Calculated properties

We ran r²SCAN's bands fitted to HSE06's (with spin-orbit coupling) on alpha-BiB$_{3}$O$_{6}$ (#5) and found that its HSE06+SOC band gap of the bands used is 4.93 eV.

When Ti$_{2}$V$_{3}$C$_{4}$ (#12) is calculated with r²SCAN, the CIELAB a* − b* is -1.2.

When a (11$\bar{2}$3)-oriented surface of Y$_{2}$Ir$_{3}$Si (#166) is calculated with r²SCAN, the work function is 3.76 eV.

We ran HSE06 on HgBeTe2 (I-42d) (temperature: 300) and found that its κ$_{L}$ along c at 300 K (HSE06, phonon BTE) is 2.17 W/(m·K).

We ran r²SCAN on Ba3NiO4 (R-3c) and found that its formation energy is -2.38 eV/atom.

When the (201) surface of Ti2ReB2 (P4/mbm) is calculated with r²SCAN, the work function is 4.51 eV.

We ran r²SCAN on Au$_{2}$MnAl (#225) and found that its crystallographic density D$_{x}$ is 12.25 g/cm³, its E$_{hull}$ (compound itself excluded from the hull) is 16 meV/atom, its cohesive energy per atom is 3.78 eV/atom and its electronic density of states at the Fermi level N(E$_{F}$) is 0.36 per eV per atom.

We ran r²SCAN on Cu$_{5}$Ge (#155) and found that its phonon-limited resistivity along the most conductive direction at 300 K is 8.46 μΩ-cm.

When Sr$_{2}$Ti$_{6}$O$_{13}$ (#12) is calculated with r²SCAN, the highest magnetic moment on any atom is 0.26 Bohr magnetons, the saturation magnetization is 0.00 T and the FM stabilisation energy against the most favourable competing order is -21 meV per magnetic atom.

When RhSbSe (P213) is calculated with r²SCAN+D4, the magnetic moment per atom is 0.00 μB/atom.

We ran r²SCAN on a (001)-oriented surface of MgHgZn$_{2}$S$_{4}$ (#121) and found that its γ$_{surf}$ is 0.69 J m-2.

When MgCdSn$_{2}$P$_{4}$ (#82) is calculated with full matrix elements in PBEsol, on HSE06's bands, the hole mobility calculated with full matrix elements is 160 cm² V⁻¹ s⁻¹.

We ran Meep, on r²SCAN on D03-ordered Fe$_{3}$Al and found that its wire-grid PER at 248 nm is 20.4 dB and its optical transmission through the wire-grid polarizer (WGP) at 248 nm is 43 %.

When ordered BeTe$_{0.5}$S$_{0.5}$ (#122) is calculated with Boltzmann equation in r²SCAN, the r2SCAN BTE coherent share of κ$_{lat}$ at 300 K is 0.47 %, the κ$_{ph}$ anisotropy ratio (max/min, 300 K, r2SCAN-BTE) is 1.12, the lowest directional κ$_{L}$ at 300 K (r2SCAN, phonon BTE) is 30.82 W/(m·K), the ⟨Γ/ω⟩ (phonon BTE, r2SCAN, 300 K) is 0.42 %, the mean κ$_{lat}$ at T = 300 K obtained by solving the phonon Boltzmann equation with r2SCAN force constants is 32.09 W/(m·K) and the mean phonon thermal conductivity κ$_{ph}$ at 300 K and 20 nm grain size calculated with the r2SCAN functional is 4.39 W/(m·K).

When Nb5Al2C3 (R-3m) is calculated with optB88-vdW, the formation energy is -0.59 eV/atom.

When Nb$_{4}$CoGe (#124) is calculated with GGA-PBEsol, the bulk modulus is 199 GPa.

When Mn$_{2}$VO$_{5}$ (#15) is calculated with r²SCAN+U, the MFP above which phonons contribute half of κ$_{L}$ at 300 K from the Boltzmann transport equation with r²SCAN+U is 8.2 nm, the 4-phonon to total scattering rate ratio τ$_{4ph}$⁻¹/τ$_{tot}$⁻¹ for heat-carrying modes (phonon BTE, r2SCAN+U, 300 K) is 11.7 % and the fraction of bulk lattice thermal conductivity retained at a grain size of 50 nm (300 K, r2SCAN+U) is 76 %.

We ran Boltzmann transport at a constant relaxation time (r²SCAN's bands fitted to HSE06's, with spin-orbit coupling) on Bi$_{2}$SnTe$_{4}$ (#166) (temperature: 600, bands: hse06, doping: 20) and found that its S (n-type, 10²⁰ cm⁻³, 600 K, constant τ) is -90 uV/K, its n-type conductivity mass at 600 K and a doping level of 10²⁰ cm⁻³ is 0.38 mₑ, its n-type N$_{v}$*K* at 600 K and a carrier density of 10²⁰ cm⁻³ is 1.1, its S (p-type, 10²⁰ cm⁻³, 600 K, constant τ) is 183 uV/K, its p-type conductivity mass at 600 K and a doping level of 10²⁰ cm⁻³ is 0.25 mₑ and its complexity factor N$_{v}$*K* at a hole doping level of 10²⁰ cm⁻³ and T = 600 K is 8.5.

When Mn$_{2}$GeO$_{4}$ (#227) is calculated with r²SCAN+U, the highest magnetic moment on any atom is 4.22 Bohr magnetons, the saturation magnetization is 0.00 T and the FM stabilisation energy against the most favourable competing order is -56 meV per magnetic atom.

When ZnMnAl$_{4}$Se$_{8}$ (#81) is calculated with r²SCAN+rVV10, the bulk modulus is 44 GPa.

We ran r²SCAN's bands fitted to HSE06's (with spin-orbit coupling) on BaP$_{2}$ (#14) and found that its HSE06+SOC band gap of the bands used is 1.12 eV.

We ran PBE0 on CaHfBr$_{6}$ (#162) and found that its computed direct gap E$_{g}$^dir is 4.77 eV, its computed band gap with SOC is 4.75 eV, its crystallographic density D$_{x}$ is 3.31 g/cm³ and its E$_{hull}$ (compound itself excluded from the hull) is 18 meV/atom.

We ran r²SCAN on SrSn$_{2}$O$_{3}$ (#62) and found that its magnetic moment per atom is 0.00 μB/atom.

When NaCu3As2 (C2/m) is calculated with r²SCAN, the electrical resistivity due to phonon scattering at 300 K in the direction of highest conductivity (r²SCAN plus any spin-orbit coupling correction) is 13.08 μΩ-cm.

We ran r²SCAN+rVV10 on a (120)-oriented surface of β-Li$_{3}$PO$_{4}$ and found that its γ$_{surf}$ is 0.72 J m-2.

When trirutile Cr$_{2}$TeO$_{6}$ is calculated with Boltzmann equation in r²SCAN+U, the relative contribution of phonon coherences to the lattice thermal conductivity at 300 K (BTE, r2SCAN+U) is 1.00 % and the mean fractional linewidth ⟨Γ/ω⟩ at T = 300 K from the r2SCAN+U phonon Boltzmann equation is 0.50 %.

We ran HSE06 on ordered Mg$_{0.4}$Cd$_{0.6}$Se (#36) and found that its computed VBM–CBM gap is 2.31 eV.

We ran r²SCAN+rVV10 on BaPb$_{3}$Te$_{4}$ (#166) and found that its formation energy is -0.87 eV/atom.

We ran r²SCAN on YCu$_{4}$P$_{2}$ (#136) and found that its magnetic moment per atom is 0.00 μB/atom.

We ran r²SCAN, from the optical spectrum on Sr$_{2}$CuGa (#160) and found that its conduction-electron plasma energy is 3.30 eV.

We ran strained cells' levels (r²SCAN, without spin-orbit coupling) on Pb$_{3}$SnTe$_{4}$ (#166) (temperature: 600, bands: hse06, carriers: holes, doping: 19) and found that its hole deformation potential is 3.6 eV.

We ran rev-vdW-DF2 on SnSbSe (#12) and found that its average volume per atom is 31.7 Å³/atom.